DFT results

Within HSEsol, half-Heusler SnPtZr is found to have an average volume per atom of 21 Å³/atom.
Y3La2Ge4 in P2_1/c was studied in r²SCAN+rVV10, where its average volume per atom equals 26 Å³/atom.
Within DFT-r2SCAN, Li6Sb2As in P-62m is found to have a K0 of 37 GPa.
BeCd4S5 in I-4 was studied in Boltzmann equation in the hybrid HSE06, where its proportion of lattice thermal conductivity due to interband phonon tunnelling at 300 K (Boltzmann transport, HSE06) equals 1.40 %, its lattice thermal conductivity anisotropy ratio κ_max/κ_min at 300 K (BTE, HSE06) equals 1.18, its lattice thermal conductivity along the least conductive direction at 300 K (BTE, HSE06) equals 5.95 W m⁻¹ K⁻¹, its mean relative phonon linewidth at 300 K (BTE, HSE06) equals 1.10 % and its directionally averaged HSE06 κL at 300 K equals 6.68 W m⁻¹ K⁻¹.